DFT-LDA predicts that a sheet of CoAsO₄ (C2/m, #12) (1L) has an effective mass of electrons of 0.86 mₑ.

rVV10 gives a sheet of Bi₂OS₂ (C2/m, #12) (1L) an effective mass of electrons of 0.65 mₑ.

GGA-PBEsol gives Ba₂SrV₂O₈ (R3̄m, #166) an effective mass of electrons of 1.86 mₑ.

HSE gives Cs2CoS2F (P-3m1) (remark: doubtful: a label or description may not fit the structure that was computed) an effective mass of electrons of 0.83 mₑ.

rev-vdW-DF2 gives In₂Se₅ (C2/m, #12) an effective mass of electrons of 0.18 mₑ.

GGA-PBEsol gives Na₉Ta₂VTe₁₂ (P3m1, #156) an effective mass of electrons of 0.53 mₑ.

r²SCAN predicts that Cu₂SiSe₃ (Cmc2₁, #36) has an effective mass of electrons of 0.14 mₑ.

DFT-LDA predicts that Ba₂Ca₇Se₃Te₆ (Cm, #8) (remark: doubtful) has an effective mass of electrons of 0.34 mₑ.

r2SCAN+rVV10+SOC predicts that Pb₂CdSn₂S₅ (R3̄m, #166) (remark: doubtful: the gap is so narrow that the bands may be inverted) has an effective mass of electrons of 0.34 mₑ.

HISS predicts that CaGaBSnO₆ (R3, #146) has an effective mass of electrons of 0.48 mₑ.

r2SCAN+D3(BJ) predicts that In₂Al₂Se₃Te (Pm, #6) has an effective mass of electrons of 0.33 mₑ.

GGA-PBEsol predicts that AlN has an effective mass of electrons of 0.30 mₑ.

r2SCAN-L predicts that Sn₂ZrF₈ (C2/m, #12) (remark: doubtful) has an effective mass of electrons of 1.19 mₑ.

HSE06+D3(BJ) gives a sheet of InGa2Te3 (Cm) (1 layer) an effective mass of electrons of 0.28 mₑ.

GGA-PBEsol predicts that SrYAuSe₃ (P2₁/m, #11) (remark: doubtful: the gap is so narrow that the bands may be inverted) has an effective mass of electrons of 0.18 mₑ.

HSE predicts that Ti₃MnO₈ (Cm, #8) (remark: doubtful) has an effective mass of electrons of 0.77 mₑ.

r²SCAN gives Li₄Zn₂SiGeS₈ (C2, #5) an effective mass of electrons of 0.95 mₑ.

r2SCAN+D3(BJ)-ATM gives a sheet of InGa₅Se₅S (Cm, #8) (1L) an effective mass of electrons of 0.19 mₑ.

optPBE-vdW gives Cu₂InAlTe₄ (I4̄2m, #121) an effective mass of electrons of 0.05 mₑ.

vdW-DF-cx gives CdSiP₂ chalcopyrite an effective mass of electrons of 0.34 mₑ.

r²SCAN predicts that Ca₁₀N₄SeS₃ (P1, #1) has an effective mass of electrons of 0.37 mₑ.

HSE gives CuAgSb₂S₄ (Pmn2₁, #31) an effective mass of electrons of 0.37 mₑ.

GGA-PBEsol predicts that ZnCN₂ (R3̄m, #166) has an effective mass of electrons of 0.69 mₑ.

DFT-LDA gives Zn₂HgS₃ (P1, #1) an effective mass of electrons of 0.17 mₑ.

GGA-PBEsol predicts that Sr₂In₂O₅ (C2/m, #12) has an effective mass of electrons of 0.26 mₑ.

WC gives a sheet of HfSnS₄ (C2/c, #15) (1L) an effective mass of electrons of 0.47 mₑ.

r2SCAN+D3(BJ) predicts that GaAlBAs₃ (Imm2, #44) (remark: doubtful) has an effective mass of electrons of 0.35 mₑ.

r2SCAN-L gives BaSr₃Sn₂O₈ (Amm2, #38) an effective mass of electrons of 0.38 mₑ.

vdW-DF-C09 predicts that a sheet of Hf₂ZrS₂Se₄ (C2/m, #12) (1L) (remark: doubtful) has an effective mass of electrons of 0.36 mₑ.

vdW-DF2 gives a sheet of In₄Se₃S (P2/m, #10) (2-layer slab) an effective mass of electrons of 0.17 mₑ.

r2SCAN+rVV10 gives GeBi₂Se₄ (R3̄m, #166) an effective mass of electrons of 0.17 mₑ.

r²SCAN gives Bi₂OSF₂ (Pmc2₁, #26) (remark: doubtful) an effective mass of electrons of 0.66 mₑ.